First-principles data

- rutile germanium dioxide, Ga–Si complex ($\mathrm{Ga_{Ge}}$–$\mathrm{Si_{Ge}}$), charge +1, spin 1, about Cs symmetry, nucleus: Si with 6 O at 1.73 to 1.85 Å, part of the defect, 4.62 Å from the atom with the most spin: r2SCAN on HSE06 geometries (remark: the isotropic part lacks core polarization) A$_{iso}$(²⁹Si) 10.1 MHz, anisotropic ²⁹Si hyperfine constant b (A∥ = a + 2b) -0.17 MHz
- InGaZnO$_{4}$ in non-crystalline form, reaction Zn-O + H2 → Zn-H + H-O of one molecule with one Zn-O bond, in the reacted configuration of a chosen 1.99 Å Zn–O bond whose attacked Zn is bonded to 4 O and whose leaving O is bonded to 3 Zn and 1 In at 107°, 108° and 126° to it: r2SCAN+rVV10 (remark: a learned potential made the glass; other bonds change too; reducing the cations instead may be far more favourable) Zn(attacked)–O(leaving) distance 2.70 Å, distance of the molecule's attacking hydrogen atom from the attacked zinc atom 1.72 Å, distance of the transferred hydrogen from the incoming molecule's attacking hydrogen 1.36 Å, distance between the leaving-group oxygen and the transferring hydrogen 1.00 Å
- aqueous reaction SiF$_{3}$-CH$_{3}$ + H2O (Si–C cleavage, low-k organosilicate cluster model), associative route in pure H₂O, 6 explicit waters in addition to the reactants: PBE0-D3(BJ)/SMD//B3LYP-D4 (remark: this method missed its lab check) free energy of the pre-reaction complex with respect to the isolated reactants at 25 °C 27.1 kJ/mol, Gibbs energy of activation Δ‡G for TS1 measured from the isolated reactants (formation of the Si-O bond, 25 °C) 38.0 kJ/mol, free energy of intermediate 1 (adduct) at 25 °C with respect to the separated reactants 31.8 kJ/mol, second-intermediate free energy referenced to the free reactants (adduct, 25 °C) 21.4 kJ/mol, ΔG of TS3 relative to separated reactants (Si–C bond breaking, H transfer, 25 °C) 137.8 kJ/mol, Gibbs free energy of the product complex relative to the separated reactants at 25 °C -63.1 kJ/mol
- amorphous indium gallium zinc oxide with an atomic ratio of In:Ga:Zn = 4:1:1, O atom (bonded to 3 In and 1 Zn; 2.73 Å from the defect) at an O vacancy holding two H (charge +2; as one H on metal and a hydroxyl; the missing O was bonded to 3 In; nearest metals In at 2.1 Å, In at 2.1 Å, In at 2.2 Å, In at 3.0 Å and In at 3.5 Å): r2SCAN (remark: not checked against measurements; a learned potential made the glass; the structure isn't a minimum in HSE06; without the cell's charged background, about 0.2 eV higher per unit of positive charge; with the core hole its sign may differ) initial-state contribution to the O 1s binding energy shift from the average over O atoms in the defect-free film 0.82 eV, O 1s binding energy shift without final-state effects, relative to the same atom in the absence of the defect 0.41 eV
- a-GaZnO (Ga:Zn = 1:1), Zn atom (bonded to 4 O; 2.64 Å from the defect) at interstitial H (charge +1; as a hydroxyl; nearest metals Zn at 2.3 Å, Ga at 2.6 Å, Ga at 2.6 Å, Zn at 2.6 Å and Zn at 2.7 Å): LAK on r2SCAN geometries (remark: such values missed their lab check; a learned potential made the glass) zinc-67 quadrupolar coupling C_Q 26.1 MHz
- cubic titanium nitride (Fm$\bar{3}$m), free-standing 1.06 nm thick (100) film, 5 atomic layers thick, top surface covered by an ordered fluorine overlayer at 5.6 atoms nm⁻², T = 300 K, current ∥ [011]: PBEsol on rescaled r2SCAN geometries (remark: not checked against measurements) Sharvin conductance per unit width 15.5 G₀/nm, ballistic conductance per unit area 1.14 ×10¹⁵ S/m², (G$_{bal}$/A)/(G$_{bal}$/A)_bulk 0.898, conductivity relative to bulk at the same constant relaxation time 0.780, ballistic conductance relative to the clean film along the same crystal direction 0.876
- a single Sb adatom on bare CoSi2(111), ending in a Si-Co-Si trilayer: r2SCAN+rVV10 (remark: not checked against measurements) adsorption energy relative to the free atom (negative = bound) -4.011 eV
- reaction MoCp2Cl2(g) + 10/3 N2O(g) → Mo(s) + 4/3 CpH(g) + 10/3 CO(g) + 10/3 N2(g) + 2 HCl(g): ωB97M(2) with measured sublimation enthalpies (remark: the same calculation in ωB97M-V missed its lab check) enthalpy of reaction at 298 K -6.35 eV
- cubic hafnium carbide (Fm$\bar{3}$m), dissolved Sb, element-rich limits at μ$_{i}$ = μ$_{i}$(pure element) or where a vacancy formation energy reaches zero, other compounds neglected: PBEsol on r2SCAN geometries (remark: the same calculation in r2SCAN missed its lab check) equilibrium activation energy for diffusion by the C vacancy mechanism, relative to its most stable site (Hf-rich limit) 3.65 eV, activation energy for C-vacancy-mediated diffusion at equilibrium under C-rich conditions, referenced to the most stable site 6.13 eV
- Ga3AlP4 (P-43m), Gd on Al's site, an ordered alloy, with the pure elements as reservoirs: r2SCAN with HSE06 band edges (remark: not converged with the cell's size; the guest's 4f shell is frozen; not checked against measurements) defect formation energy at mid-gap 0.48 eV, most stable charge state with the Fermi level at midgap 0.00 e
- SiH3Cl adsorbed on Si-terminated tetragonal MoSi2(112) precovered with 2.4 (CH3)3CN per nm², 1.65 nm² cell: rev-vdW-DF2 (remark: this method missed its lab check on clean surfaces) binding energy to the surface (negative if bound) -0.34 eV
- TiO$_{2}$(101) (anatase, clean surface), ordered monolayer of the phosphonic acid C11H23O3P (R-PO(OH)2 → RPO3H* + H*, R = undec-10-enyl, H* on a surface anion), 2.58 molecules/nm², 1 per cell: optB88-vdW on rev-vdW-DF2 geometries (remark: this kind of calculation missed its lab check; such changes were mostly too negative) change in work function after coating, taken as the vacuum-level step with band bending neglected -1.26 eV
- gas-phase dissociation FeCpMe(CO)2 → FeMe(CO)2 + Cp: ωB97M-V//ωB97X-D3(BJ) (remark: not checked against measurements; the double hybrid and the other functionals disagree; a ground state's spin is unsure) 0 K bond dissociation energy 3.44 eV
- (101) face of alpha-cristobalite (SiO$_{2}$) bearing 4.9 fluorine atoms per square nanometer, Zr atom (in C9H17N2Zr; bonded to 2 N and 5 C, and to F of the surface) of reacted ZrCp(NMe2)3 (split into C9H17FN2Zr (with F from the slab, with no bond to the surface) and C2H6N (on Si)), surface coverage 0.61 nm⁻²: HSE06 ΔSCF on r2SCAN+rVV10 geometries (remark: not checked against measurements; other products may be lower; less sure for a transition metal in a compound) ΔBE Zr 3d5/2 vs. isolated ZrCp(NMe2)3 molecule (Zr bonded to 3 N and 5 C) 1.00 eV
- La interstitial in a-CaMgSi$_{2}$O$_{6}$, charge q = +1, E$_{F}$ − E$_{VBM}$ = E$_{g}$/2, mean of the per-cell minimum-energy sites: r2SCAN+rVV10 on r2SCAN geometries (remark: not checked against measurements; a learned potential made the glass) solution energy with bulk lanthanum as the reference state -3.06 eV, dissolution energy with respect to a free La atom -7.27 eV
- monoclinic hafnium oxide, vacancy–H complex ($\mathrm{v_{Hf}}$–$\mathrm{H_{i}}$), total spin moment of 1 μB in the 0 charge state and 0 μB in the -1 charge state: HISS + one-dimensional multiphonon theory with HSE06 coupling (remark: the host also self-traps holes; from an extrapolated curve; near or past the s-wave limit, so it only shows fast capture; such values missed their lab check badly, and real capture can be far faster) direct non-radiative multiphonon capture cross-section for holes at 300 K, defect initially in charge state -1 1.1e-13 cm²
- the reaction dmap* + HCOOH* → Hdmap* + HCOO* on Cu(111), Hdmap: 1-dimethylamino-2-propanol, dmap: 1-dimethylamino-2-propoxide: r2SCAN+rVV10//rev-vdW-DF2 (remark: not checked against measurements) energy of reaction with all species adsorbed separately 0.02 eV
- pristine (10$\bar{1}$0)-oriented slab of wurtzite-phase ZnO, C atom (in C9H21O3Ti; bonded to 3 H and C; C-C 1.51 Å; one of 4 alike) of the adsorbed product of the step Ti(OiPr)4 → Ti(OiPr)3* + OiPr*, surface coverage 0.75 nm⁻²: r2SCAN ΔSCF on r2SCAN+rVV10 geometries (remark: not checked against measurements; the product may have lower forms) core-level C 1s binding-energy shift (relative to C bonded to 3 H and C in gaseous Ti(OiPr)4) -0.18 eV, initial-state part of the C 1s shift (relative to C bonded to 3 H and C in gaseous Ti(OiPr)4) 0.78 eV, final-state (screening) part of the C 1s shift (relative to C bonded to 3 H and C in gaseous Ti(OiPr)4) -0.96 eV
- amorphous In-Ga-Zn oxide (In:Ga:Zn = 3:1:2), O atom (bonded to 2 Ga and 2 Zn; 3.19 Å from the defect) at an O vacancy holding two H (charge 0; as two H on metals; the missing O was bonded to 2 In, 1 Ga and 1 Zn; nearest metals In at 2.0 Å, In at 2.2 Å, Ga at 2.3 Å, Zn at 2.8 Å and Ga at 3.3 Å): LAK on r2SCAN geometries (remark: such values missed their lab check; a learned potential made the glass; includes a lasting rearrangement of the glass) ¹⁷O quadrupole coupling C_Q (eQV_zz/h) -3.81 MHz
- gaseous FeF3, name: iron trifluoride: binary-encounter-Bethe (BEB) theory on G0W0 levels//ωB97X-D3(BJ) (remark: not checked against measurements) peak total electron-impact ionisation cross-section 6.81 Å², electron energy E$_{max}$ at peak ionization cross section 122 eV
- trigonal tantalum hemicarbide (P$\bar{3}$m1), Cd atom occupying a Ta lattice site ($\mathrm{Cd_{Ta}}$): optB86b-vdW on r2SCAN geometries (remark: not checked against measurements) dissolution energy of Cd with elemental bulk Cd and Ta as reference states 3.69 eV
- bare (111)-oriented platinum surface, O atom (in O2; bonded to O, and to 2 Pt of the surface) of reacted O3 (split into O2 (on Pt) and O (on Pt)), surface coverage 0.94 nm⁻²: r2SCAN ΔSCF on r2SCAN+rVV10 geometries (remark: not checked against measurements; other products may be lower) core-level O 1s binding-energy shift (relative to O bonded to 2 O in gaseous O3, after adding the adsorbate-free surface's work function) -10.21 eV, initial-state part of the O 1s shift (relative to O bonded to 2 O in gaseous O3, after adding the adsorbate-free surface's work function) -4.33 eV, final-state (screening) part of the O 1s shift (relative to O bonded to 2 O in gaseous O3, after adding the adsorbate-free surface's work function) -5.88 eV
- one C atom on free-standing monolayer 1H-WS2 with two S vacancies, one in each face and as close as they can be: r2SCAN+rVV10 (remark: r2SCAN+rVV10 missed the one such barrier measured; bonds of the sheet break open; only between two bound sites, not for getting free; leaving the opening costs more) energy barrier from its landing spot through the sheet to the opposite side 0.51 eV
- F diffusion along the Σ3 (110) twist grain boundary in bcc W: PBEsol (remark: the same calculation in r2SCAN missed its lab check) energy penalty for substitutional occupancy by F relative to its most stable state there 0.00 eV, relative energy of interstitial F, referenced to the most stable F state there 0.37 eV
- cubic platinum dialuminide (Fm$\bar{3}$m), dissolved La, element-rich limits at μ$_{i}$ = μ$_{i}$(pure element) or where a vacancy formation energy reaches zero, other compounds neglected: PBEsol on r2SCAN geometries (remark: the same calculation in r2SCAN missed its lab check; may not be converged with the cell's size; this route is in doubt) equilibrium activation energy for diffusion by the Al vacancy mechanism, relative to its most stable site (Pt-rich limit) 1.13 eV, activation energy for Al-vacancy-mediated diffusion at equilibrium under Al-rich conditions, referenced to the most stable site 3.02 eV
- zinc-blende silicon carbide, Au atom occupying a Si lattice site ($\mathrm{Au_{Si}}$), global-minimum configuration found for each charge state: r2SCAN (remark: the spin is unsure; not checked against measurements) trap level E$_{t}$ − E$_{v}$ (0/−) 1.36 eV, rate of change with pressure of E$_{T}$ − E$_{V}$ for the (0/-1) level 3 meV/GPa, ∂(E$_{CBM}$ − ε(0/-1))/∂P -6 meV/GPa
- beta-gallium oxide (C2/m), N–Zn complex ($\mathrm{N_{O}}$–$\mathrm{Zn_{Ga}}$), charge state +3, S = 1/2, at the Ga site coordinated by 4 O (average distance 1.84 Å) and the O site coordinated by 3 Ga (average distance 1.91 Å), approximately Cs symmetry: r2SCAN on HSE06 geometries integrated spin density summed over all Ga sites 0.03 electrons, integrated spin density summed over all N sites 0.64 electrons, integrated spin density summed over all O sites 0.31 electrons, integrated spin density summed over all Zn sites 0.02 electrons
- monoclinic ordered Ga$_{0.125}$Al$_{0.875}$N (Cm), Re atom occupying an Al lattice site ($\mathrm{Re_{Al}}$), chemically ordered alloy, 4b site, 4 N neighbors, mean bond length 1.89 Å: DD-RSH-CAM emission bandwidth at 300 K for electron capture by a center of charge +2 0.61 eV
- O₂Ge-back-bonded Ge dangling bond near the GeO$_{2}$/Ge(001) interface of model 2, 1.1 Å into the amorphous GeO2 from interface 1, total charge 0, reaction: Ge• + HCl → Ge-Cl + H: r2SCAN (remark: one path at one site in one model; may include a change elsewhere in the stack; not checked against measurements) asymptotic reaction energy (separated reactants to separated products) 1.18 eV
- defect complex of N_O and H near the interface of amorphous Al$_{2}$O$_{3}$ on amorphous InGa$_{3}$Zn$_{2}$O$_{8}$, a-InGa$_{3}$Zn$_{2}$O$_{8}$ side of interface 1, d = 0.2 Å: HSE06 (remark: one site in one model; includes a wider rearrangement of the stack; an unsure charge correction; the passivant doesn't stay bonded at the defect; its depth differs with its charge; not checked against measurements) passivation energy with respect to molecular H$_{2}$ for E$_{F}$ at midgap of amorphous InGa$_{3}$Zn$_{2}$O$_{8}$ (exothermic < 0) -2.20 eV
- isolated h-BN monolayer, one impact of a neutral 35 eV Ar atom, incident along the normal, aimed at a point 0.1 Å from the highest B atom, on a line that passes 0.10 Å from B at the top and 1.38 Å from N at the top, slab at 0 K: r2SCAN molecular dynamics (remark: one trajectory, not a mean) final E$_{k}$(remaining atoms) at t = 275 fs 15.54 eV, ΔPE at the last time step (275 fs) 10.91 eV, time-integrated power lost through damping to the surrounding solid at the end of the 275 fs trajectory 7.46 eV
- Na interstitial in a-GeSe, charge state +1, averaged over cells: r2SCAN (remark: a learned potential made the glass) Bader charge of sodium (Na) at the beginning of the diffusion hop 0.85 e, total spin moment at the initial state (IS) of the hop 0.0 μB, Na nearest-neighbor distance before migration 2.86 Å, strain energy of the amorphous host at the initial state of the hop 0.16 eV